We ran HSE06 on Os on Ga's site in zinc-blende GaP (F-43m) (charge 0, spin 1/2, about C3v symmetry, nucleus: P with 4 Ga at 2.36 Å, 5.88 Å from the atom with the most spin, mean of 3 alike) (remark: the isotropic part lacks core polarization) and found that its A_iso(³¹P) is 43.0 MHz and its axial hyperfine parameter b of phosphorus-31 (with A∥ = a + 2b) is 3.38 MHz.
When an In_P center in InP (charge +2, spin 1, about C3v symmetry, nucleus: P with 4 In at 2.55 to 2.56 Å, 8.15 Å from the atom with the most spin, mean of 3 alike) is calculated with r2SCAN on HSE06 geometries (remark: the ground state is unsure; the isotropic part lacks core polarization), the A_iso(³¹P) is 8.55 MHz and the axial hyperfine parameter b of phosphorus-31 (with A∥ = a + 2b) is 2.30 MHz.